Computed values

Formula; Space group; System; Method; Remark; Result
Co3AuSb12; No. 148; neutral gold antisite on the antimony site (next to 2 Co), periodic cell with 32 atoms; r²SCAN+rVV10; -; density of states within about 0.4 eV of the Fermi energy 0.329 states/eV per atom
CaCo2SiGe; No. 107; -; GGA-PBEsol; -; density of states within about 0.4 eV of the Fermi energy 0.522 states/eV per atom
Hf2NbCN2; No. 107; titanium substitutional on hafnium (next to 4 C and 2 N), 1 in every 10 substituted; GGA-PBEsol; -; density of states within about 0.4 eV of the Fermi energy 0.306 states/eV per atom
NbRh5Si; No. 123; neutral nitrogen in an interstitial position, periodic cell with 28 atoms; GGA-PBEsol; -; density of states within about 0.4 eV of the Fermi energy 0.703 states/eV per atom
Rb2NaHgF6; Fm-3m; Ag substituting for Hg, 1 in 4; r²SCAN+SOC; doubtful: the average over energy may be far from the value at the Fermi level itself, and can even change the other way; density of states within about 0.4 eV of the Fermi energy 0.502 states/eV per atom
GaAl5; No. 164; neutral gallium vacancy, periodic cell with 24 atoms; optB86b-vdW; -; density of states within about 0.4 eV of the Fermi energy 0.400 states/eV per atom
orthorhombic copper germanium selenide; -; arsenic substitutional on selenium (next to 3 Cu and 1 Ge), 1 in every 15 substituted; GGA-PBEsol; doubtful: it relaxed to a cell whose proportions differ from the given one's by over 8%; density of states within about 0.4 eV of the Fermi energy 0.247 states/eV per atom
LaY5SbAs5; No. 1; -; GGA-PBEsol; -; "density of states within about 0.4 eV of the Fermi energy 0.155 states/eV per atom; energy relative to the composition-weighted average of LaY5Sb6 and LaY5As6 in their C2/m forms 14.02 meV atom⁻¹"
WAs2; C2/m; Te substituting for As (6-fold site), 1 in 24; HSE; -; density of states within about 0.4 eV of the Fermi energy 0.302 states/eV per atom
W2Mo7Pt3; No. 6; neutral platinum antisite on the tungsten site, periodic cell with 24 atoms; HSE; -; density of states within about 0.4 eV of the Fermi energy 0.594 states/eV per atom
La2Y4Sn3O2; No. 139; -; vdW-DF2; -; density of states within about 0.4 eV of the Fermi energy 0.566 states/eV per atom
Y2Zn5Si; No. 11; copper substitutional on zinc (3-fold site), 1 in every 20 substituted; DFT-LDA; -; density of states within about 0.4 eV of the Fermi energy 0.394 states/eV per atom